Calculated properties

With an optimally tuned hybrid with spin-orbit coupling, we obtain for Sr3Be4N4Te (space group I4/mcm, no. 140) a calculated band gap of 2.53 eV.
With HSE06 hybrid DFT, we obtain for NaInGeO4 (space group Pnma) a calculated band gap of 4.12 eV.
Calculations on simmonsite Na2LiAlF6 with r2SCAN meta-GGA yield a calculated band gap of 8.56 eV.
Calculations on the lithium lanthanum titanium oxide LiLaTi2O6 (space group Cmcm, no. 63) with r2SCAN meta-GGA yield a calculated band gap of 2.20 eV.